orthorhombic perovskite strontium molybdate(IV) (space group Imma, No. 74) by DFT-r2SCAN -> largest atomic magnetic moment 0.80 μB, magnetisation μ0M 0.00 T, absolute value of the spin polarization at EF 0.0 %, E(lowest non-FM order) − E(FM) -109 meV per magnetic atom
AlU3O6(OH)6 (space group R-3, No. 148) by DFT-r2SCAN -> largest atomic magnetic moment 0.86 μB, magnetisation μ0M 0.00 T, E(lowest non-FM order) − E(FM) -8 meV per magnetic atom